Computed values

Crystal & Space group & Case & Functional & Remark & Result \\
\hline
Mo4Al2CN & P-3m1 & - & GGA-PBEsol & doubtful: it includes the strain energy of another functional's geometry & ΔE_f -0.24 eV/atom \\
NbSi2C3 & No. 156 & neutral Si vacancy defect (v(Si)) (site 2 of 2), 24-atom host supercell & GGA-PBE & - & DOS near E_F (about ±0.4 eV) 0.265 states/eV per atom \\
ordered Cs0.6K0.4Cl & No. 123 & (110) surface, film 5.7 angstroms in thickness & GGA-PBE & - & mean distance to the closest neighbouring atom 3.316 Å; slab thickness between the outermost nuclei 3.025 Å; minimum nearest-neighbour distance 3.153 Å \\
Sn2TiS6 & - & substitutional Sb on the Sn site (Sb(Sn)) in a sheet, substituted fraction x = 1/6 & HSE & - & valence band maximum below the vacuum level 6.05 eV \\
skutterudite NiSb3 & - & substitutional Fe on the Ni site (Fe(Ni)), with 25% iron & GGA-PBE & - & lattice parameter along the a axis 9.208 Å; average nearest-neighbor distance at the 6-coordinate dopant site 2.539 Å; relative change in volume per atom -1.510 % \\
ordered Hf0.5Zr0.5S2 & No. 12 & sheet, number of layers: 2 & PBE+D3(BJ) & - & energy of cleavage 0.42 J m⁻² \\
antimony selenoiodide (SbSeI) & No. 14 & neutral I on the Se site (I(Se)), 36-atom host supercell & PBE+D3(BJ) & - & average nearest-neighbor outward relaxation at the defect site 0.213 Å; largest displacement magnitude among host-lattice atoms 0.217 Å \\
Na9Sb2P & C2/m & Ge substituting for Sb, 1 in 4 & SevenNet-l3i5 (machine-learned potential) & - & substitutional energy 1.60 eV \\
Ta2BP & No. 166 & (11-20) surface, film 10.0 angstroms in thickness & GGA-PBE & - & DOS near E_F (about ±0.2 eV) 0.370 states/eV per atom \\
CeTh2O6 & No. 71 & - & HSE & - & computed band-gap energy 3.49 eV \\
Sb2Se2Te & R-3m & Sn substituting for Sb, under +3% of biaxial strain in the (0001) plane (on the ordered crystal's own axes), 1 in 14 & PBE+D3(BJ) & - & lattice parameter along the a axis 4.232 Å; unit cell dimension c 27.81 Å; average nearest-neighbor distance at the 6-coordinate dopant site 3.034 Å; relative change in volume per atom -0.560 % \\
AgAu & - & (11-20) film, ≈9-Å-thick layer, film plane {110} in the underlying cubic frame, outermost Ag exchanged for Cd & GGA-PBEsol & - & electron work function 4.34 eV \\
TaNb & P21/m & - & PET-OMAD-S (machine-learned potential) & - & lowest zone-center optical phonon frequency (negative if imaginary) 75.80 cm⁻¹ \\
niobium dioxide (NbO2) & No. 70 & - & GGA-PBE & - & DOS near E_F (about ±0.4 eV) 0.249 states/eV per atom \\
Ga5CoY & No. 123 & neutral Ga vacancy defect (v(Ga)) (12-fold site), supercell size: 28 atoms, reference: pure elements & SevenNet-0 (machine-learned potential) & - & formation enthalpy 0.69 eV \\
Ag2LiCl2Br & P3m1 & (11-20) surface, 3.8 Å film & GGA-PBEsol & - & surface energy σ 0.12 J m⁻² \\
Ga2NP & No. 115 & substitutional S on the N site (S(N)), substituted fraction x = 1/8 & GGA-PBE & - & substitutional energy -1.17 eV \\
BNbO4 & I41/amd & (110) surface, 8.7 Å film & r²SCAN & - & valence band maximum below the vacuum level 8.21 eV \\
WHfO5 & No. 25 & - & GGA-PBEsol & - & computed HOMO-LUMO energy gap ΔE_HL 0.197 eV \\
Zn3Sc & No. 194 & - & GGA-PBEsol & - & lattice parameter along the a axis 5.806 Å; unit cell dimension c 4.315 Å \\
wolframite-type scandium niobate & - & (001) surface, film 10.1 angstroms in thickness & GGA-PBEsol & - & EA 3.72 eV \\
alpha-silicon nitride & No. 159 & neutral interstitial Si (Si(i)), in the silicon-rich limit, using a cell of 28 atoms & MACE-MPA-0 (machine-learned potential) & - & formation enthalpy 4.24 eV \\
HfSnO4 & No. 65 & (100) surface, film 6.8 angstroms in thickness & LAK & doubtful: it includes the strain energy of another functional's geometry & surface energy σ 1.06 J m⁻² \\
CuCo2 & No. 139 & - & MEAM (force field) & - & G_Hill 74.75 GPa; isotropic Young's modulus in the Voigt–Reuss–Hill (VRH) scheme 197.0 GPa; C11 288.9 GPa; C12 101.6 GPa; C13 144.2 GPa; C33 263.2 GPa \\